DFT results

DFT-HSE06 run on O vacancy in the vicinity of the a-InGaZn4O7/a-HfO2 interface, mixed In/Zn coordination (1 In, 3 Zn), 4.0 Å inside a-InGaZn4O7 from interface 1 (remark: one site in one model; the glass itself may hold the carrier; a nearby site is lower; a lower state of another sort isn't counted; not converged with the cell's size; a lower structure may be missing; this method missed its lab check; includes rebonding) finished: configuration-coordinate difference ΔQ between the +2 and 0 charge states = 27.5 amu^½ Å
PW6B95-D3(BJ)//ωB97X-D3(BJ) run on gas-phase association complex of HfCl4 and SiH3NHSiH3 preceding formation of Hf(N(SiH3)2)Cl3 with loss of HCl, singlet; second reactant: a molecular model of an imide bridge; surface modeled: silicon nitride (remark: not checked against measurements) finished: H(298 K) − ΣH(free reactants, 298 K) = -63.3 kJ/mol
rev-vdW-DF2 run on surface reaction cyclo[CH2CH2CH2CH2CH](ads) → cyclo[CH2CH2CH2CHCH](ads) + H(ads) on PtSi(011) (Si termination, b < a < c setting) (remark: not checked against measurements) finished: energy of reaction with all species adsorbed separately = -0.26 eV
r2SCAN-D4//ωB97X-D3(BJ) run on SiFClBr⁻ + F dissociation channel of electron attachment to an isolated SiF2ClBr molecule (remark: not checked against measurements) finished: reaction threshold energy from thermochemistry at 0 K = 3.85 eV
r2SCAN+rVV10 run on Al(110) slab, initially bare, with H surface coverage of 26.7 atoms per square nanometre, in-plane supercell area: 0.90 nm2 (remark: a rebuilt layer, which a real surface needn't reach; from a provisional projection) finished: pre-modification mean ICOHP of the Al-Al back bonds that survive, at surface Al that becomes bonded to 1 added H = -1.66 eV, ⟨ICOHP⟩ of intact Al–Al backbonds, after modification, surface Al with 1 added H = -2.13 eV
LAK on r2SCAN geometries run on a-InGaZnO (In:Ga:Zn = 1:4:1), O atom (bonded to 1 In and 2 Ga at 1.83 to 2.14 Å) (the highest in coupling of 3 such), defect-free quenched configuration #2 (remark: such values missed their lab check; a learned potential made the glass) finished: electric quadrupole coupling constant C_Q of the O-17 nucleus = 6.02 MHz
PBEsol (partly with r2SCAN force constants) + T-matrix and Boltzmann transport run on 4H-SiC [P63mc], Y on C's site, 4H polytype, quasi-cubic (k) C site, charge +2, 1 unpaired electron, Y relaxed off the site, no free-carrier scattering, 1e20 defects/cm³ (remark: the same calculation in r2SCAN missed its lab check on dopants that give free carriers; the defect's scattering is probably a little low; leaves out scattering by the defect's spin or reorientation; from a small supercell, whose images affect the defect strongly) finished: lattice thermal conductivity perpendicular to the c axis at 300 K = 100 W/(m·K), c-axis lattice thermal conductivity κL at 300 K = 102 W/(m·K)
ωB97M-V/C-PCM//B3LYP-D4 run on NH3-assisted hydrolysis of the Ge–Si bond in the SiGe cluster model GeH2(SiH3)-SiH3 in aqueous solution, 1 M etchant, +3 explicit H2O, direct reaction, no adduct formed (remark: this method missed its lab check; ωB97M-V's barriers for Ge and SiGe are far above those from measured etch rates) finished: overall free-energy barrier ΔG‡ (25 °C, largest climb from the reactants or any earlier minimum) = 161.9 kJ/mol, base-10 logarithm of the per-bond Eyring rate in s⁻¹ at 25 °C and an etchant concentration of 1 mol L⁻¹ = -15.6
BEEF-vdW on rescaled rev-vdW-DF2 geometries run on substitutional F at the Ni site 2.1 Å below the Al/Ni-terminated NiAl(110) surface (remark: the same calculation in rev-vdW-DF2 missed its lab check on pure metals) finished: formation energy of substitutional F on the Ni site, with μ_F from gas-phase HF − ½ H2 and μ_Ni from ferromagnetic bulk Ni = 1.80 eV, E_segr from a like site at 4.2 Å depth to this site (negative if exothermic) = -0.09 eV
r2SCAN ΔSCF on r2SCAN+rVV10 geometries run on O-covered Ir(111) (0.25 ML, fcc sites, 2×2), C atom (bonded to 3 H and Si; C-Si 1.90 Å) of intact adsorbed SiMe4, coverage = 0.98/nm2 (remark: not checked against measurements) finished: core-level C 1s binding-energy shift (relative to C bonded to 3 H and Si in gaseous SiMe4, after adding the adsorbate-free surface's work function) = -0.94 eV, initial-state part of the C 1s shift (relative to C bonded to 3 H and Si in gaseous SiMe4, after adding the adsorbate-free surface's work function) = 1.83 eV, final-state (screening) part of the C 1s shift (relative to C bonded to 3 H and Si in gaseous SiMe4, after adding the adsorbate-free surface's work function) = -2.77 eV
ωB97X-D3(BJ) run on gaseous GeMe2Br2, name: dibromodimethylgermane finished: zero-point vibrational energy (ZPVE) = 2.073 eV
transition-state theory on optB88-vdW//r2SCAN+rVV10 run on clean Mo(110), MoCl5 adsorbed on a full inhibitor layer of 1,2,4-triazole (bound by triazole → C2H3N3*; 2.6 per nm²), in-plane cell area 1.54 nm², pressure of the gas 10 Pa (remark: not checked against measurements; with estimated vibrations) finished: log10 of the fractional coverage of physisorbed or chemisorbed intact molecules in equilibrium with the gas at 400 °C, not counting reactions = 0.0